Calculated properties

Calculations on an O atom (bonded to 2 In and 2 Zn; 3.94 Å from the defect) at interstitial H (charge +1; as a hydroxyl; nearest metals Ga at 2.4 Å, Zn at 2.4 Å, Zn at 2.6 Å, Zn at 2.9 Å and Zn at 3.2 Å) in amorphous InGaZnO4 quenched at 270 K/ps with r2SCAN (remark: not checked against measurements; a learned potential made the glass; without the cell's charged background, about 0.2 eV higher per unit of positive charge; with the core hole its sign may differ) yield an initial-state chemical shift of the O 1s binding energy from its mean in the defect-free film of -0.16 eV and an O 1s binding energy shift in the initial-state approximation, relative to the same atom without the defect of -0.14 eV.